DFT results

Task: estimate the PBE result for Ag substituting for Pd in cubic Laves phase SrPd2 [Fd-3m] (1 in 16) (remark: doubtful: it includes the strain energy of another functional's geometry).
Answer: substitution energy 0.46 eV

Task: estimate the MACE-MPA-0 (machine-learned potential) result for In substituting for Pb in alpha-PbF2 [Pnma] (1 in 8).
Answer: substitution energy 1.08 eV

Task: estimate the PBEsol result for In3GaSb3P [R3m].
Answer: energy of formation -0.08 eV/atom

Q: What does PBEsol give for Cu2Sb-type manganese aluminum germanide?
A: The energy of formation is -0.23 eV/atom.